Simulation summary

Crystal; Symmetry; Theory; Result
Tm3GaO6; Cmc21; r2SCAN; "mass per unit volume 8.88 g/cm3; decomposition energy (negative if stable) 8 meV per atom"
AcSBr; R-3m, no. 166; r2SCAN+rVV10; volume per atom 33.8 Å3/atom
SrMgGe; Pnma, no. 62; r2SCANh; formation energy -0.64 eV/atom
Gd4NiGe3O13; P6_3, no. 173; r2SCAN; theoretical electronic band gap 2.98 eV